Computed values

HSE06 on r2SCAN geometries run on a-In–Ga–Zn–O with cation ratio In:Ga:Zn = 1:4:1, O atom (bonded to 1 Ga and 2 Zn; 3.67 Å from the defect) at interstitial H (charge +1; as a hydroxyl; nearest metals Ga at 2.5 Å, In at 2.7 Å, Ga at 2.8 Å, In at 3.1 Å and Ga at 3.2 Å) (remark: such values missed their lab check; a learned potential made the glass) finished: ¹⁷O quadrupolar coupling constant C_Q = 5.53 MHz
LAK on r2SCAN geometries run on a-In–Ga–Zn–O with cation ratio In:Ga:Zn = 10:1:1, O atom (bonded to 2 In and 2 Zn; 3.34 Å from the defect) at interstitial H (charge -1; as a hydroxyl; nearest metals Zn at 2.5 Å, In at 2.6 Å, In at 2.7 Å, In at 3.4 Å and In at 3.6 Å) (remark: such values missed their lab check; a learned potential made the glass; it may ionize in a larger cell; metals trap two of the electrons, and in HSE06 such forms are almost never as stable as charge +1; includes a lasting rearrangement of the glass) finished: ¹⁷O quadrupolar coupling constant C_Q = 1.93 MHz